{"compound": "melt-quenched amorphous InGaZnO4 (quench rate 270 K/ps)", "system": "In atom (neighbours O at 2.09, 2.16, 2.21, 2.24 and 2.25 Å; H at 1.97 Å; nearest metal In at 3.19 Å; 1.97 Å from the defect) at an O vacancy with one H 3.7 Å away (charge 0; as H on metal; the missing O was bonded to 2 In and 1 Ga; the metals nearest to the vacant site are In at 2.0 Å, Zn at 2.2 Å, Zn at 2.6 Å, Zn at 2.7 Å and Ga at 2.9 Å)", "method": "HSE06 on r2SCAN geometries", "remark": "not checked against measurements; a learned potential made the glass; it may ionize in a larger cell; this method's Ga and In couplings were 30 to 70% too small in two measured radicals; the isotropic part lacks core polarization", "¹¹⁵In isotropic hyperfine coupling constant [MHz]": 30.6, "¹¹⁵In hyperfine interaction along the principal axis of weakest coupling [MHz]": 25.0, "¹¹⁵In hyperfine coupling tensor principal component (intermediate in magnitude) [MHz]": 25.9, "principal hyperfine parameter Aii of ¹¹⁵In (largest in magnitude) [MHz]": 41.0}
{"compound": "amorphous In-Ga-Zn oxide (In:Ga:Zn = 1:1:2)", "system": "In atom (neighbours O at 2.06, 2.09, 2.11, 2.17 and 2.19 Å; nearest metal Ga at 3.17 Å; 4.07 Å from the defect) at an O vacancy with one H 4.0 Å away (charge 0; as H on metal; the missing O was bonded to 2 In and 2 Zn; the metals nearest to the vacant site are Ga at 1.8 Å, In at 2.0 Å, Zn at 2.1 Å, Zn at 2.8 Å and Zn at 3.3 Å)", "method": "HSE06 on r2SCAN geometries", "remark": "not checked against measurements; a learned potential made the glass; this method's Ga and In couplings were 30 to 70% too small in two measured radicals; the isotropic part lacks core polarization; this form is never the stable one in HSE06", "¹¹⁵In isotropic hyperfine coupling constant [MHz]": 52.1, "¹¹⁵In hyperfine interaction along the principal axis of weakest coupling [MHz]": 50.4, "¹¹⁵In hyperfine coupling tensor principal component (intermediate in magnitude) [MHz]": 50.5, "principal hyperfine parameter Aii of ¹¹⁵In (largest in magnitude) [MHz]": 55.6}
{"compound": "non-crystalline In–Ga–Zn oxide with [In]:[Ga]:[Zn] = 10:1:1", "system": "In atom (neighbours O at 2.01, 2.05, 2.09 and 2.09 Å; nearest metal In at 3.27 Å; 6.77 Å from the defect) at an O vacancy holding one H (charge 0; as H on metal; the missing O was bonded to 2 In and 1 Ga; nearest metals Ga at 2.1 Å, In at 2.4 Å, In at 2.8 Å, In at 3.2 Å and In at 3.5 Å)", "method": "HSE06 on r2SCAN geometries", "remark": "not checked against measurements; a learned potential made the glass; it may ionize in a larger cell; this method's Ga and In couplings were 30 to 70% too small in two measured radicals; the isotropic part lacks core polarization; this form is never the stable one in HSE06", "¹¹⁵In isotropic hyperfine coupling constant [MHz]": 159, "¹¹⁵In hyperfine interaction along the principal axis of weakest coupling [MHz]": 154, "¹¹⁵In hyperfine coupling tensor principal component (intermediate in magnitude) [MHz]": 154, "principal hyperfine parameter Aii of ¹¹⁵In (largest in magnitude) [MHz]": 168}
{"compound": "amorphous In-Ga-Zn oxide (In:Ga:Zn = 1:4:1)", "system": "In atom (neighbours O at 2.07, 2.09, 2.16, 2.20 and 2.38 Å; nearest metal Ga at 3.03 Å; 4.32 Å from the defect) at an O vacancy holding one H (charge 0; as H on metal; the missing O was bonded to 1 In and 2 Ga; nearest metals Ga at 1.7 Å, Ga at 2.1 Å, In at 3.0 Å, Ga at 3.2 Å and Ga at 3.3 Å)", "method": "DFT-r2SCAN", "remark": "not checked against measurements; a learned potential made the glass; it may ionize in a larger cell; this method's Ga and In couplings were 30 to 70% too small in two measured radicals; the isotropic part lacks core polarization; this form is never the stable one in HSE06", "¹¹⁵In isotropic hyperfine coupling constant [MHz]": 125, "¹¹⁵In hyperfine interaction along the principal axis of weakest coupling [MHz]": 122, "¹¹⁵In hyperfine coupling tensor principal component (intermediate in magnitude) [MHz]": 124, "principal hyperfine parameter Aii of ¹¹⁵In (largest in magnitude) [MHz]": 127}